Calculated properties

- RuAl (ruthenium monoaluminide) (Pm-3m), vacancy-mediated migration of rhodium, replacing aluminum, with an aluminum-site vacancy as its partner: DFT-r2SCAN (remark: not checked against measurements; a lower, disordered structure isn't counted; the vacancy wasn't relaxed in its final electronic state; in the lowest pair an atom of Ru has filled the Al vacancy and left its own site empty) Eb(solute–vacancy), with Eb > 0 for attraction 0.75 eV
- WC (tungsten monocarbide) (P-6m2), vacancy-mediated migration of zinc, replacing tungsten, with a tungsten-site vacancy as its partner: RPBE on r2SCAN geometries (remark: not checked against measurements) Eb(solute–vacancy), with Eb > 0 for attraction 0.58 eV
- NbB2 (niobium diboride) (P6/mmm), vacancy-mediated migration of lanthanum, replacing niobium, with a niobium-site vacancy as its partner: PBEsol on r2SCAN geometries (remark: not checked against measurements) Eb(solute–vacancy), with Eb > 0 for attraction 0.02 eV
- NbAl3 (niobium trialuminide) (I4/mmm), vacancy-mediated migration of manganese, replacing aluminum, with an aluminum-site vacancy as its partner: PBEsol on r2SCAN geometries (remark: not checked against measurements) Eb(solute–vacancy), with Eb > 0 for attraction -0.07 eV
- NiSi2 (nickel disilicide) (Fm-3m), vacancy-mediated migration of lanthanum, replacing silicon, with a silicon-site vacancy as its partner: DFT-r2SCAN (remark: not checked against measurements) Eb(solute–vacancy), with Eb > 0 for attraction 3.14 eV
- ZrSi2 (zirconium disilicide) (Cmcm), vacancy-mediated migration of rhodium, on Si's site, paired with a Si vacancy, axes c < a < b: RPBE on r2SCAN geometries (remark: not checked against measurements) Eb(solute–vacancy), with Eb > 0 for attraction -0.24 eV
- AlIr (Pm-3m), vacancy-mediated migration of tin, replacing aluminum, with an aluminum-site vacancy as its partner: optB86b-vdW on r2SCAN geometries (remark: not checked against measurements) Eb(solute–vacancy), with Eb > 0 for attraction 0.42 eV
- IrSi (iridium monosilicide) (Pnma), vacancy-mediated migration of cobalt, replacing silicon, paired with a silicon vacancy, b the shortest and c the longest axis: optB86b-vdW on r2SCAN geometries (remark: not checked against measurements) Eb(solute–vacancy), with Eb > 0 for attraction 0.26 eV